First-principles data

## GaF3(01-12) at its fivefold site, reaction Ga(acac)* + F* + Sn(acac)2(g) → Ga(acac)2* + SnF(acac)(g) at a top Ga atom (originally bonded to 5 F), 2.01 nm² cell
RPBE//r2SCAN+rVV10 results
remark: not checked against measurements; a state may be metastable
ΔE_rxn for the ligand-uptake step: 1.33 eV

## clean amorphous HfO2 surface, reaction Hf(acnac)* + Hacnac(g) → Hf(acnac)2* + H* (on O) (acnac = 4-iminopent-2-en-2-olate) at a top Hf atom (originally bonded to 5 O), surface unit cell of 1.19 nm²
r2SCAN+rVV10 results
remark: not checked against measurements; a state may be metastable; one patch of a glass that a learned potential made
ΔE_rxn for the ligand-uptake step: -0.91 eV

## fluorinated β-Ga2O3(010) with 11.6×10¹⁴ F/cm², reaction GaI* + F* + SiI4(g) → GaI2* + SiFI3(g) at a top Ga atom (originally bonded to 3 F and 2 O), surface unit cell of 1.37 nm²
HSE06-D3(BJ)//r2SCAN+rVV10 results
remark: not checked against measurements; a state may be metastable; the surface is metastable, as it has a lower form
ΔE_rxn for the ligand-uptake step: -0.31 eV

## clean amorphous Al2O3 surface, reaction Al* + CH3COOH(g) → Al(CH3COO)* + H* (on O) at a top Al atom (originally bonded to 3 O), surface unit cell of 1.11 nm²
ωB97M-V//r2SCAN+rVV10 results
remark: not checked against measurements; one patch of a glass that a learned potential made
ΔE_rxn for the ligand-uptake step: -2.83 eV

## NiCl2 surface with (10-14) orientation, reaction Ni* + NMe3(g) → Ni(NMe3)* at a top Ni atom (originally bonded to 5 Cl), surface unit cell of 1.44 nm²
rev-vdW-DF2//r2SCAN+rVV10 results
remark: not checked against measurements
ΔE_rxn for the ligand-uptake step: -1.16 eV

## HfF4 surface with (100) orientation, reaction Hf* + TMEDA(g) → Hf(TMEDA)* (TMEDA = tetramethylethylenediamine) at a top Hf atom (originally bonded to 6 F), surface unit cell of 1.52 nm²
HSE06-D3(BJ)//r2SCAN+rVV10 results
remark: not checked against measurements
ΔE_rxn for the ligand-uptake step: -1.66 eV

## SnF4 surface with (001) orientation, reaction Sn(NMe2)* + F* + Ga(NMe2)3(g) → Sn(NMe2)2* + GaF(NMe2)2(g) at a top Sn atom (originally bonded to 6 F), surface unit cell of 1.65 nm²
HSE06-D3(BJ)//r2SCAN+rVV10 results
remark: not checked against measurements; a state may be metastable
ΔE_rxn for the ligand-uptake step: -0.21 eV

## fluorinated (111)-oriented slab of bixbyite In2O3 with 3.4 × 10¹⁴ fluorine atoms per cm², reaction In(Me2amd)2* + F* + H(Me2amd)(g) → In(Me2amd)3* + HF(g) (Me2amd = N,N'-dimethylacetamidinate) at a top In atom (originally bonded to 3 O and 3 F), surface unit cell of 1.78 nm²
RPBE//r2SCAN+rVV10 results
remark: not checked against measurements; a state may be metastable
ΔE_rxn for the ligand-uptake step: 2.03 eV